Ca4Ni3C5 in C2/m
functional: DFT-r2SCAN
bandwidth of hyperbolic dispersion: 0.00 eV
metric chroma (C*): 4
color coordinate L*: 65.7
CIELAB a*: -1
b* color value (+ yellow, − blue): 4
lowest principal plasma energy: 0.98 eV

Nb$_2$BC in Cmcm, #63
functional: DFT-r2SCAN
bandwidth of hyperbolic dispersion: 0.00 eV
metric chroma (C*): 2
color coordinate L*: 76.4
CIELAB a*: -1
b* color value (+ yellow, − blue): -1
lowest principal plasma energy: 4.55 eV